DFT results

Formula, Symmetry, System, Functional, net magnetic moment μ [μB/atom]
MnCoS2, R-3m, "(11-20) surface, 5.3 Å film", LDA, 1.0
huebnerite MnWO4, -, -, PBEsol, 0.8
BaCaRuO4, I4mm, -, HSE06, 0.3
MnPtS4, P2/m, "sheet, 1 layer", LDA (VWN)+U, 0.5
CoAl (001) surface, C2/m, 15.5 Å thick layer, LDA, 0.1
B2 CoTi (110) surface, Pm-3m, 10.5 Å thick layer, PBE, 0.2
VAsBr, P3m1, "2D sheet, number of layers: 2", LDA, 0.0
alpha-TiBr3, -, -, HSE06, 0.2
TaVO4 (100) surface, Cmmm, 6.6 Å thick layer, PBEsol, 0.3
HfCoNiSi2, I-4m2, "(100) surface, 5.5 Å film", PBEsol, 0.1
Ti3In, -, "(0001) film, about 7 Å thick, with Hf for the outermost In", r²SCAN+rVV10, 0.6
BaMoS3, P63/mmc, -, PBEsol, 0.3
LaMn2Ge2, I4/mmm, "(101) surface, 7.5 Å film", PBE, 1.0
FeGa2S4, P-3m1, -, rev-vdW-DF2, 0.5
RuCo3Ni2 (11-20) surface, P3m1, 6.3 Å thick layer, PBEsol, 1.1
MnZnCl4, C2/m, -, r²SCAN+rVV10, 0.8
NiAs-type VP (10-10) surface, -, 8.1 Å thick layer, PBE, 0.2
Fe2Co2PdPtMnNi, R3m, -, PBE, 1.7
Heusler FeCo2Ge (110) surface, Fm-3m, 4.0 Å thick layer, PBEsol, 1.3
Li2MnO2F (010) surface, Cc, 8.7 Å thick layer, LDA+U, 0.7
RuFe2, Fmmm, -, PBEsol, 1.9
MnFeTe2, P-3m1, -, LDA, 1.1
Ni (110) surface, -, 3.7 Å thick layer, PBEsol, 0.7
CsCuCl2Br, Cmcm, -, r2SCAN, 0.2